First-principles data

## Ta2NbWC4(110) (space group #99), film thickness 6.6 Å
r2SCAN+SOC results
remark: doubtful: it includes the strain energy of another functional's geometry
E_surf: 1.54 J/m^2

## Sc4Ag2CuAl(11-20) (space group #166), film thickness 7.1 Å
HSE06 results
remark: doubtful: it includes the strain energy of another functional's geometry
E_surf: 1.31 J/m^2

## alpha-MnO2(110), film thickness 6.9 Å
r2SCAN results
remark: not the ground state
E_surf: 0.92 J/m^2

## HgBiAs (space group P3m1), (11-20) surface, 10.2 Å film
r2SCAN+SOC results
remark: doubtful: it includes the strain energy of another functional's geometry
E_surf: 0.22 J/m^2

## ZrRhGa(10-10) (space group #189), film thickness 18.7 Å
r2SCAN+SOC results
remark: doubtful: it includes the strain energy of another functional's geometry
E_surf: 2.09 J/m^2

## ZrNbNO3 (space group P21), (100) surface, 14.9 Å film
PBEsol results
remark: doubtful: the cell isn't fully relaxed
E_surf: 1.27 J/m^2

## CsBr3(11-20) (space group #166), film thickness 6.4 Å
r2SCAN results
E_surf: 0.08 J/m^2

## Pb5CdS6(10-10) (space group #164), film thickness 3.6 Å
r2SCAN results
E_surf: 0.45 J/m^2